Calculated properties

Calculations on the reaction OH* + Hhfac → hfac* + H2O (Hhfac = hexafluoroacetylacetone (enol)) on amorphous SiO2 with 4.1 OH per nm² (1.45 nm² cell) with rev-vdW-DF2//r2SCAN+rVV10 (remark: r2SCAN+rVV10 missed its lab check on barriers; one patch of a glass that a learned potential made; the slab has a lower form) yield an activation barrier from the adsorbed state of 1.18 eV and an E_TS relative to the separated reactants of 0.39 eV.

Calculations on the homogeneous gas-phase protolytic reaction between WCl₆ and HI producing WCl₅I and HCl with CCSD(T)//ωB97X-D3(BJ) (remark: the same calculation in ωB97M-V missed its lab check on activation energies; its basis overbinds saddles with such heavy atoms, so the barrier is probably too low) yield a ΔH‡(298 K) relative to separated reactants on the singlet surface of 114.3 kJ/mol.

With scalar-relativistic r2SCAN, we obtain for the Ga + As system (two neutral atoms in free space) (lowest state found, V(r)/(Z_1Z_2e²/4πε_0r)) (remark: not checked against measurements) a screening function at an interatomic distance of 0.6 Å of 0.0366, a screening function at an interatomic distance of 0.7 Å of 0.0251, a screening function at an interatomic distance of 0.8 Å of 0.0162, a screening function at an interatomic distance of 0.9 Å of 0.0105, a screening function at an interatomic distance of 1 Å of 0.00697 and a screening function at an interatomic distance of 1.1 Å of 0.00472.

With HSE06-D3(BJ)//r2SCAN+rVV10, we obtain for the ligand transfer F* + Si(CH3)4 → CH3* + SiF(CH3)3, which hands CH3 to a top Zr atom (originally bonded to 5 F and 3 O) on m-ZrO₂(1̄11) fluorinated to 18.0 F per nm² (surface unit cell of 1.33 nm²) (remark: r2SCAN+rVV10 missed its lab check on barriers; a higher saddle may lie on the way; a lower path may exist; other bonds change too; the product has a lower form; the starting site has a lower form; the surface is metastable, as it has a lower form) a maximum energy climb along the path through desorption, from any state to a later one of 1.65 eV.

With DFT (r2SCAN), we obtain for a H–C defect pair (Hᵢ–C_O) in α-alumina [R3̄c] (charge 0, C1 symmetry, atom: the defect's H, with 1 C and 1 Al as neighbours) a highest local vibrational mode (LVM) frequency with only this atom allowed to move of 3043 cm-1, a ν̃_E (intermediate-stiffness axis, all other atoms fixed) of 1162 cm-1 and a single-atom vibrational frequency in the softest direction with all other atoms frozen of 524 cm-1.

With HSE06 on r2SCAN geometries, we obtain for an In atom (bonded to 6 O at 2.10 to 2.30 Å) in non-crystalline InGaZnO₄ formed by cooling at 270 kelvin per picosecond (defect-free quenched configuration #1) (remark: such values missed their lab check, which had only other elements; a learned potential made the glass) a QCC C_Q for In-115 of 202 MHz.

With LDA on r2SCAN+rVV10 geometries, we obtain for an O vacancy at the 180° domain wall on (010) in polar orthorhombic (Pca2₁) HfO₂ (same tetragonal distortion in both domains, no polar-layer offset, q = +1, defect at nonpolar parent coordinates (0.25, 0.75, 0.25), 3-coordinate O site, 53 Å² of DW per defect) (remark: not checked against measurements; a lower form on the path isn't counted; uncorrected for its images' field, which can attract the wall) a domain-wall binding energy of the defect (positive = bound) of 0.067 eV.

With RPBE//rev-vdW-DF2, we obtain for Ti(N(CH3)2)2(NH2)Cp adsorbed on N/Ti-terminated TiN(100) (remark: the same calculation in rev-vdW-DF2 missed its lab check; some starts fell apart, so it may be short-lived) a formation energy ΔE_f with respect to solid titanium and gaseous CH₄, NH₃ and H₂ of 10.07 eV.